First-principles data

- Ga3PO7 [R3m, #160], lattice parameters set to Al3PO7 values: HSE calculated lowest direct bandgap 6.405 eV